Within r²SCAN ΔSCF on r²SCAN+rVV10 geometries, a surface Zn atom (bonded to 3 O, and to N of the adsorbate; level with the adsorbate-free surface's top heavy atom; Zn-O 1.91 to 2.01 Å, Zn-adsorbate N 2.04 Å) beside the adsorbed product of the step Hf(NMe2)4 → Hf(NMe2)3* + NMe2* on bare w-ZnO(101̄0) (θ = 0.75 nm⁻²) (remark: its lab check passed, but had no case like this; the product may have lower forms) is found to have a Zn 2p3/2 chemical shift referenced to the substrate's own Zn 2p3/2 line of -0.02 eV, a Zn 2p3/2 BE shift from the substrate line (initial-state part only) of 0.02 eV and a final-state contribution to the Zn 2p3/2 core-level shift relative to the substrate peak of -0.04 eV.
A surface Zn atom (bonded to 3 O, and to Cl of the adsorbate; 1.5 Å below the adsorbate-free surface's top heavy atom; one of 2 alike) beside reacted HCl (split into Cl (on Zn) and H (on O)) on bare, unpassivated amorphous InGaZnO₄ (θ = 0.86 nm⁻²) was studied in PBEsol ΔSCF on r²SCAN+rVV10 geometries (remark: its lab check passed, but had no case like this; one small patch, and a learned potential made the glass; other products may be lower), where its Zn 2p3/2 chemical shift referenced to the substrate's own Zn 2p3/2 line equals 0.36 eV.
A Zn atom (in CH3Zn; bonded to C, and to 2 Ru of the surface) of reacted ZnMe2 (split into CH3Zn (on Ru) and CH3 (on Al and Ru)) on clean (110)-oriented RuAl surface (θ = 1.00 nm⁻²) was studied in PBEsol ΔSCF on r²SCAN+rVV10 geometries (remark: not checked against measurements; other products may be lower), where its core-level Zn 2p3/2 binding-energy shift (relative to Zn bonded to 2 C in gaseous ZnMe2, after adding the adsorbate-free surface's work function) equals -2.97 eV.